Calculated properties

Q: What does RPBE on r²SCAN geometries give for Zn on Ru's site at the coherent twin boundary on (111) in Ru in Fm-3m (remark: not checked against measurements; the reference site may not be converged)?
A: The segregation energy (on the site nearest the fault plane, negative if bound) is 0.140 eV and the segregation energy (on the lowest site near the fault, negative if bound) is -0.079 eV.

Q: What does harmonic transition-state theory on optB88-vdW//rev-vdW-DF2 give for the surface reaction BH₂OH_ads → BH₂_ads + OH_ads over Mo(321) (remark: the same calculation in rev-vdW-DF2 missed its lab check on barriers)?
A: The log10 of the forward rate constant in s⁻¹ (200 °C) is 10.2, the log10 of the forward rate constant in s⁻¹ (300 °C) is 10.7, the log10 of the forward rate constant in s⁻¹ (400 °C) is 11.1, the log10 of the backward rate constant in s⁻¹ (300 °C, per site at unit coverages) is 1.2 and the log10 of the reaction probability per collision from the gas (300 °C) is 0.0.

Task: estimate the r2SCAN meta-GGA result for a substitutional Mo impurity (Mo_Si) in diamond cubic elemental silicon in Fd3̄m (in its lowest form at each charge).
Answer: isotropic principal value of the elastic dipole (positive if it expands the crystal) (charge 0) 3.6 eV

Q: What does DD-RSH-CAM + a hydrogenic model with r²SCAN's band mass give for a Si-for-Al substitution (Si_Al) in In₃AlAs₄ in P4̄3m (an ordered alloy) (remark: spin-orbit coupling matters here, and is left out; this method missed its lab check)?
A: The transition level above valence band (+1/0) is 1.15 eV and the transition level below conduction band (+1/0) is 0.00 eV.

Task: estimate the transition-state theory on optB88-vdW//r²SCAN+rVV10 (no better than guessing on published processes) result for the initial uptake of dichlorobis(cyclopentadienyl)hafnium after the inhibitor bis(dimethylamino)dimethylsilane (100 Pa; a layer with a one-molecule gap in each cell wherever it stays) on pristine Ru(0001) compared to a-HfO₂ with a surface OH density of 6.7 per nm² (precursor at 10 Pa) (remark: r2SCAN+rVV10 missed its lab check on sticking probabilities; first steps on ideal surfaces, not a film's selectivity; one patch of a glass that a learned potential made; the limits are for a further step that takes 1 s or no time; this approach missed its lab check on selectivity; uptake on HfO2 is rough; uptake on Ru(0001) is rough).
Answer: lower limit of log10 of the uptake rate on Ru(0001) over that on HfO2 (150 °C) -10.9, lower limit of log10 of the uptake rate on Ru(0001) over that on HfO2 (250 °C) -12.4, lower limit of log10 of the uptake rate on Ru(0001) over that on HfO2 (350 °C) -9.3, upper limit of log10 of the uptake rate on Ru(0001) over that on HfO2 (150 °C) 3.9, upper limit of log10 of the uptake rate on Ru(0001) over that on HfO2 (250 °C) 0.9 and upper limit of log10 of the uptake rate on Ru(0001) over that on HfO2 (350 °C) 0.4

Task: estimate the DFT (PBEsol) result for L12 TiIr₃ in Pm3̄m (r2SCAN structure).
Answer: product ρλ of resistivity and mean free path (constant mean free path) 7.73 ×10⁻¹⁶ Ω m²

Q: What does rev-vdW-DF2 give for the decomposition of adsorbed IrF to Ir and F adatoms on Ir(111) precovered with 7.8 × 10¹⁴ O atoms/cm² (1.03 nm² cell) (remark: this method puts whole depositions too far uphill)?
A: The reaction energy (each species adsorbed separately) is 0.16 eV.

Task: estimate the HSE06-D3(BJ)//r²SCAN+rVV10 result for the etch step *Ga + *NH2 + HF(g) → *Ga-F + NH3(g) (HF turning NH2 into NH3; once the site has reacted with 1 HF) on (101̄0)-oriented GaN with one Ga–OH bond per surface Ga and one N–H bond per surface N (0.99 nm² cell) (remark: the saddle covers only a later part of the step).
Answer: theoretical gap of the thin slab with its surface states (at the transition state) 3.81 eV

Q: What does harmonic transition-state theory on rev-vdW-DF2 give for the reaction B2* → 2 B* on Al-terminated γ-TiAl(110) (remark: this method missed its lab check on barriers; the saddle has no imaginary mode on a rigid slab; the barrier may be too low, as DFT didn't follow the whole path)?
A: The log10 of the forward rate constant in s⁻¹ (200 °C) is -3.1, the log10 of the forward rate constant in s⁻¹ (300 °C) is -0.3, the log10 of the forward rate constant in s⁻¹ (400 °C) is 1.7 and the log10 of the backward rate constant in s⁻¹ (300 °C, per site at unit coverages) is 7.4.

Q: What does RPBE//rev-vdW-DF2 give for the reaction CH3CH(CH2)OH* → CH3C(CH2)OH* + H* on Cu(111) (remark: not checked against measurements)?
A: The reaction energy (each species adsorbed separately) is -0.08 eV.

Q: What does LAK on r²SCAN geometries give for an O atom (bonded to 2 In and 1 Ga; 3.86 Å from the defect) at an O vacancy (charge +2; the missing O was bonded to 1 In and 3 Zn; nearest metals In at 2.2 Å, Zn at 2.3 Å, Zn at 2.4 Å, Zn at 2.5 Å and Ga at 3.6 Å) in underdense amorphous InGaZnO₄ of density 5.24 g/cm³ (remark: such values missed their lab check; a learned potential made the glass; includes a lasting rearrangement of the glass)?
A: The quadrupole coupling C_Q of ¹⁷O is 4.95 MHz.

Q: What does transition-state theory on rev-vdW-DF2//r²SCAN+rVV10 give for H2 adsorbed on amorphous TiO2 with 4.1 OH per nm², carrying the product of O-H* + Ru(tmm)(CO)3 → O-Ru(CO)3(tmm·H)* (1.46 nm² cell, gas at 10 Pa) (remark: not checked against measurements; one patch of a glass that a learned potential made)?
A: The log10 of the equilibrium fractional coverage by the intact molecule, ignoring reactions (250 °C) is -9.1.